First-principles data

alpha-silver antimony disulfide (C2/c), +1.5% uniaxial strain along [001], other dimensions held | PBE0@PBE | computed bandgap energy 2.81 eV [experiment: unstrained AgSbS2 (miargyrite, C2/c): band gap = 1.7 eV]
SrMgO2 (R-3m), at 4 GPa | r²SCAN | computed bandgap energy 4.12 eV
SnSe2, sheet, on the lattice of SnS2 | HSE06 | computed bandgap energy 1.24 eV
HfTi2VSe8 (P2) | AM05 | computed bandgap energy 0.00 eV